Computed values

Within r2SCAN, TiNb<sub>2</sub>CN<sub>2</sub> (P3m1) is found to have a volume per atom of 10.8 A^3/atom.
MnCo2AuN (P4/mmm) was studied in PBEsol, where its electronic DOS in a window of about ±0.2 eV centered on the Fermi energy equals 0.857 states/eV per atom, its spin polarization near the Fermi level equals -32.72 %, its Voigt–Reuss–Hill shear modulus equals 92.57 GPa, its Young's modulus (Voigt–Reuss–Hill average) equals 242.8 GPa, its C11 equals 380.6 GPa and its C12 equals 175.9 GPa.
Mg<sub>2</sub>Y<sub>2</sub>LuIn (P-3m1) (biaxially strained by -0.75% in the (0001) plane) was studied in PET-OMAD-S (machine-learned potential) (remark: without LO-TO splitting), where its highest optical phonon frequency at Γ equals 228 cm^-1.
Within HSE06, SrIr<sub>2</sub>In<sub>2</sub> (I4/mmm) is found to have a softest optical mode frequency at q = 0 (negative if unstable) of 84.08 cm^-1.